Q: What does DFT (r2SCAN) give for Al2Co5GeB2 (P4/mbm, No. 127)?
A: The net moment is 0.16 μB per atom.